DFT results

[DFT-HSE06] RuTiAl [I4mm, no. 107], +6.75% shear deformation between [110] and [001]: DOS within ~0.2 eV of EF = 0.160 states/eV per atom, DOS spin polarization near EF = 92.20 %, highest spin moment of any atom = 0.671 μ_B
[optB88-vdW] AgCuIn [I4mm]: DOS within ~0.2 eV of EF = 0.269 states/eV per atom, ⟨vF⟩ = 11.79 10⁵ m/s
[optB86b-vdW] Mg3Zn2Sn [P4/mmm, no. 123]: DOS within ~0.2 eV of EF = 0.375 states/eV per atom
[optB88-vdW] Ti8Pd [I4/mmm, no. 139]: DOS within ~0.2 eV of EF = 1.724 states/eV per atom
[r²SCAN+D3(BJ)] VInO2 [R-3m, no. 166] (remark: doubtful: the cells may be in different spin or electronic states, so their differences needn't come from the stated change): DOS within ~0.2 eV of EF = 0.518 states/eV per atom, ⟨vF⟩ = 1.857 10⁵ m/s
[DFT-r2SCAN] Mo3Cu [P2/m]: DOS within ~0.2 eV of EF = 0.718 states/eV per atom, ⟨vF⟩ = 4.190 10⁵ m/s
[DFT (LDA)] L12 HfPt3 [Pm-3m, no. 221], biaxial ε∥ = -1.5%, (001) plane: DOS within ~0.2 eV of EF = 0.085 states/eV per atom, strain energy Es = 9.425 meV/atom, direction-averaged in-plane stress σip (positive for tension) = -6.676 GPa
[PBEsol+SOC] BaVO2 [R-3m] (remark: not the ground state): DOS within ~0.2 eV of EF = 1.107 states/eV per atom, highest spin moment of any atom = 2.218 μ_B, maximum magnitude of the site-projected orbital moment = 0.064 μ_B
[optB86b-vdW] Ca2PtInN [P4/mmm, no. 123]: DOS within ~0.2 eV of EF = 0.692 states/eV per atom
[DFT-r2SCAN] BaHfRuAs2 [I-4m2, no. 119], lattice fixed to that of BaTaRuAs2: DOS within ~0.2 eV of EF = 0.488 states/eV per atom, directionally averaged bare plasma frequency = 3.492 eV, bare in-plane plasma frequency ωp,ab = 4.108 eV, Drude plasma frequency for light polarized along c = 1.682 eV, orientation-averaged ρλ product = 20.04 10⁻¹⁶ Ω m², bulk resistivity × MFP, basal plane = 14.57 10⁻¹⁶ Ω m²
[BEEF-vdW] MgZr2Al [P4/mmm, no. 123]: DOS within ~0.2 eV of EF = 0.749 states/eV per atom, ⟨vF⟩ = 3.225 10⁵ m/s, VRH shear modulus G = 41.36 GPa, E_Hill = 105.7 GPa, elastic tensor component C11 = 124.5 GPa, elastic tensor component C12 = 69.68 GPa
[SCAN] TiAgB [Cmcm, no. 63]: DOS within ~0.2 eV of EF = 0.396 states/eV per atom
[DFT-HSE06] CaCu5Si [P4/mmm]: DOS within ~0.2 eV of EF = 0.252 states/eV per atom
[OFR2] V2WTa2 [R-3m]: DOS within ~0.2 eV of EF = 1.331 states/eV per atom
[DFT-r2SCAN] TiNbSb [I4mm]: DOS within ~0.2 eV of EF = 0.557 states/eV per atom, ⟨vF⟩ = 3.912 10⁵ m/s, directionally averaged bare plasma frequency = 3.892 eV, bare in-plane plasma frequency ωp,ab = 3.625 eV, Drude plasma frequency for light polarized along c = 4.378 eV, orientation-averaged ρλ product = 15.30 10⁻¹⁶ Ω m²
[DFT-HSE06] WMoRu2 [P4/mmm, no. 123]: DOS within ~0.2 eV of EF = 0.823 states/eV per atom, ⟨vF⟩ = 6.685 10⁵ m/s